{"formula": "ferroelectric orthorhombic zirconium(IV) oxide", "case": "substitutional chlorine on the oxygen site (ClO), substitutional site 4a, first coordination shell 3 × Zr and 1 × O, average site-to-neighbour distance 2.23 Å", "xc": "DFT-r2SCAN", "nearest-neighbour distance dNN of Cl (neighbour: Zr), charge 0 [angstrom]": 2.39, "distance of the Cl atom from the lattice site, charge 0 [angstrom]": 0.26, "nearest-neighbour distance dNN of Cl (neighbour: Zr), charge -1 [angstrom]": 2.43, "distance of the Cl atom from the lattice site, charge -1 [angstrom]": 0.27}